Computed values

r2SCAN meta-GGA run on orthorhombic CrNi5 (Cmmm, orthorhombic) finished: real permittivity ε′ at 633 nm = -12, imaginary part of the relative permittivity at 633 nm = 28
r2SCAN meta-GGA run on Mg5AgAu2 (Pbam) finished: real permittivity ε′ at 633 nm = -22, imaginary part of the relative permittivity at 633 nm = 10